First-principles data

crystal; space group; system; theory; remark; result
CaSr2GeO; P4/mmm, tetragonal; -; SG4; doubtful: the cell and its end members may not have kept one structure; alloy formation enthalpy from the Pm-3m parent compounds Ca3GeO and Sr3GeO 18.90 meV atom⁻¹
potassium barium bismuth antimonide (K2Ba2BiSb); P-4m2, tetragonal; under biaxial strain of -2.25% in the (100) plane; DFT (r2SCAN); -; "c 16.25 angstrom; density 4.064 g/cm3; mean NN distance 3.536 angstrom; shortest center-to-vertex distance in the Sb coordination polyhedron 3.519 angstrom; maximum first-shell Sb–neighbour separation r_max 3.591 angstrom; perpendicular strain ε⊥ along the (100) normal 1.925 %"